rev-vdW-DF2 gives substitutional H at the Al site 5.5 Å below the Al-terminated γ-TiAl(110) surface (indices of the four-atom cell, H sits at the side of the vacancy, whose formation is included) (remark: this method missed its lab check on pure metals) a substitutional energy of H in place of Al (H from ½ H2 gas, Al to bulk Al) of 1.99 eV.

r2SCAN + T-matrix and Boltzmann transport predicts that Ti on Al's site in AlSb in F-43m (charge -1, 2 unpaired electrons, no free-carrier scattering) (remark: this method missed its lab check on dopants that give free carriers; the defect's scattering is probably a little low; leaves out scattering by the defect's spin or reorientation) has a lattice thermal conductivity at 300 K for a defect concentration of 1 × 10¹⁷ cm⁻³ of 62.7 W/m-K, a phonon heat conductivity for 1 × 10¹⁸ defects per cubic centimetre at 300 K of 61.7 W/m-K, a phononic thermal conductivity at 300 K with 1 × 10¹⁹ defects per cubic centimetre of 53.9 W/m-K, a kph (300 K, defect conc. 1e20 cm⁻³) of 30.9 W/m-K and a κL at 300 K with 1 × 10²¹ defects/cm³ of 11.5 W/m-K.

r2SCAN+rVV10 gives the reaction Si-O + H2S → Si-SH + H-O of one molecule with one Si-O bond in organosilicate glass (SiCOH) with 25% of the bridging O atoms replaced by CH2 (Si32C16O48H32 supercell) (bond with the minimum transition-state energy among those sampled) (remark: barely checked against measurements; the glass is a bond-switching model; probably about 0.2 eV too low, to judge by coupled cluster on molecules) an E_act with respect to the molecule's most favorable state next to the bond of 1.59 eV.

r2SCAN+rVV10 gives the reaction Ge-Se + H2 → Ge-H + H-Se of one molecule with one Ge-Se bond in GeSe2 glass (in the reactant complex for cleavage of one typical Ge–Se bond (length 2.38 Å, Ge–Se–Ge angle 80°, Ge center bound to 4 Se, departing Se to 2 Ge)) (remark: a learned potential made the glass) a Bader effective charge of the Ge being attacked of 1.00 e, a Bader charge on the leaving Se atom of -0.51 e, an AIM charge on the attacking hydrogen atom from the reactant molecule of 0.00 e and a partial charge (Bader) on the transferred H of -0.01 e.

RPBE on rescaled rev-vdW-DF2 geometries gives Pd in place of one Si atom 0.6 Å below the Ni-terminated δ-Ni2Si(100) surface (axes b < a < c) (remark: the same calculation in rev-vdW-DF2 missed its lab check on pure metals; the clean slab may be magnetic) a substitution energy of Pd for Si relative to bulk Pd and bulk Si of 2.03 eV.

HSE06-D3(BJ)//r2SCAN+rVV10 predicts that the reaction Al(OCH3)* + CH3OH(g) → Al(OCH3)2* + H* (on O) at a top Al atom (originally bonded to 3 O) on pristine amorphous Al2O3 surface (1.11 nm² surface cell) (remark: not checked against measurements; one patch of a glass that a learned potential made) has a reaction energy ΔE for taking up the ligand of -1.89 eV.

r2SCAN predicts that substitutional Mn on a Ti site at the C54 TiSi2(001)/Si-terminated 3C-SiC(111) coincidence interface (1 solute per 0.59 nm², 3:7 surface-cell coincidence, twist 10.7°, SiC strain 1.6% and 1%, axes set so that a < b < c) (remark: not checked against measurements; an idealized interface, with no sites tried inside the SiC; includes a transfer of charge that parted faces wouldn't have) has an energy of segregation to the SiC free surface created by fracture, from a substitutional site in bulk TiSi2 (negative if exothermic) of 0.21 eV.

PBEsol gives rock-salt MgO with 4 Ga for Mg and 2 Mg vacancies in 16 formula units (lowest arrangement found, stress-free, space group C2/m, pseudocubic axes a ≤ b ≤ c) (remark: not checked against measurements) a unit cell parameter a of 4.188 Å, a b lattice parameter of 4.200 Å, a c-axis lattice constant of 4.222 Å, a unit-cell volume per formula unit (V/Z) of 18.56 Å³ and a maximum lattice angle deviation from 90° of 0.2 deg.